According to HSE06 on r²SCAN geometries, an O atom (bonded to 2 In and 1 Ga; 2.64 Å from the defect) at interstitial H (charge +1; as a hydroxyl; nearest metals Zn at 2.6 Å, Zn at 2.6 Å, Zn at 2.7 Å, In at 2.9 Å and Ga at 3.1 Å) in amorphous InGaZnO4 (cooled at 270 K/ps) (remark: such values missed their lab check; a learned potential made the glass) has a ¹⁷O quadrupolar coupling constant C_Q of 5.29 MHz.